Simulation summary

According to r2SCAN, Ca11 Mn2 N10 (Cm) has a density-of-states mass of conduction electrons of 2.7 m₀, a conduction-band effective DOS at 300 K of 1.1e+20 per cm³, a spacing of the two lowest conduction bands in the spin channel of the CBM of 0.08 eV, an opposite-spin CB edge relative to the overall CB minimum of 0.59 eV, an effective mass of holes of 5.2 m₀ and a m*_DOS,h of 2.8 m₀. According to r2SCAN, S1 Sc2 Se2 (Immm) has a density-of-states mass of conduction electrons of 0.62 m₀, a conduction-band effective DOS at 300 K of 1.2e+19 per cm³, an energy separation to the next conduction band of 1.19 eV, an effective mass of holes of 0.37 m₀, a m*_DOS,h of 0.43 m₀ and a valence band effective density of states N_v at 300 K of 7.1e+18 per cm³. At the r2SCAN level, La1 O11 Ta3 Zr1 (C2) shows a density-of-states mass of conduction electrons of 8.2 m₀, a conduction-band effective DOS at 300 K of 5.9e+20 per cm³, an energy separation to the next conduction band of 0.02 eV, an effective mass of holes of 1.9 m₀, a m*_DOS,h of 2.2 m₀ and a valence band effective density of states N_v at 300 K of 8e+19 per cm³. According to r2SCAN, Ge4 Mn1 Se5 (I4) has a density-of-states mass of conduction electrons of 0.71 m₀, a conduction-band effective DOS at 300 K of 1.5e+19 per cm³, a spacing of the two lowest conduction bands in the spin channel of the CBM of 0.26 eV, an effective mass of holes of 0.31 m₀, a m*_DOS,h of 1.2 m₀ and a valence band effective density of states N_v at 300 K of 3.2e+19 per cm³. According to r2SCAN+rVV10, C15H11N3O3 (Cc) has a density-of-states mass of conduction electrons of 12 m₀, a conduction-band effective DOS at 300 K of 9.8e+20 per cm³, an energy separation to the next conduction band of 0.00 eV, an effective mass of holes of 9.9 m₀, a m*_DOS,h of 8.6 m₀ and a valence band effective density of states N_v at 300 K of 6.3e+20 per cm³. At the r2SCAN+rVV10 level, COSCl2 (P21/c) shows a density-of-states mass of conduction electrons of 2.3 m₀, a conduction-band effective DOS at 300 K of 9e+19 per cm³, an energy separation to the next conduction band of 0.06 eV, an effective mass of holes of 11 m₀, a m*_DOS,h of 15 m₀ and a valence band effective density of states N_v at 300 K of 1.5e+21 per cm³. According to r2SCAN+rVV10, KTmCdBr6 (P-31c) has a density-of-states mass of conduction electrons of 0.86 m₀, a conduction-band effective DOS at 300 K of 2e+19 per cm³, an energy separation to the next conduction band of 0.00 eV, an effective mass of holes of 5.3 m₀, a m*_DOS,h of 11 m₀ and a valence band effective density of states N_v at 300 K of 9.1e+20 per cm³. According to r2SCAN+rVV10, Br4 Os1 Tb4 (C2/c) has a density-of-states mass of conduction electrons of 6.5 m₀, a conduction-band effective DOS at 300 K of 4.2e+20 per cm³, an energy separation to the next conduction band of 0.00 eV, an effective mass of holes of 1.9 m₀, a m*_DOS,h of 5.2 m₀ and a valence band effective density of states N_v at 300 K of 3e+20 per cm³. According to r2SCAN+rVV10, ordered Cs1.5K0.5AgH3 (P-3m1) has a density-of-states mass of conduction electrons of 2.2 m₀, a conduction-band effective DOS at 300 K of 8.3e+19 per cm³, an energy separation to the next conduction band of 0.47 eV, an effective mass of holes of 1.0 m₀, a m*_DOS,h of 1.5 m₀ and a valence band effective density of states N_v at 300 K of 4.8e+19 per cm³. At the r2SCAN level, ordered Na0.5Li0.5NO3 (C2/c) shows a density-of-states mass of conduction electrons of 3.0 m₀, a conduction-band effective DOS at 300 K of 1.3e+20 per cm³, an energy separation to the next conduction band of 0.49 eV, an effective mass of holes of 9.5 m₀, a m*_DOS,h of 25 m₀ and a valence band effective density of states N_v at 300 K of 3.2e+21 per cm³. According to r2SCAN+rVV10, Cl1 Pb1 Se1 (C2/m) has a density-of-states mass of conduction electrons of 2.2 m₀, a conduction-band effective DOS at 300 K of 8.3e+19 per cm³, an energy separation to the next conduction band of 0.51 eV, an effective mass of holes of 0.67 m₀, a m*_DOS,h of 0.76 m₀ and a valence band effective density of states N_v at 300 K of 1.6e+19 per cm³. At the r2SCAN+U level, Ba2 Ho1 O6 U1 (I4/m) shows a density-of-states mass of conduction electrons of 6.7 m₀, a conduction-band effective DOS at 300 K of 4.4e+20 per cm³, a spacing of the two lowest conduction bands in the spin channel of the CBM of 0.03 eV, a m*_DOS,h of 35 m₀, a valence band effective density of states N_v at 300 K of 5.3e+21 per cm³ and an energy separation to the next valence band of the same spin of 1.33 eV.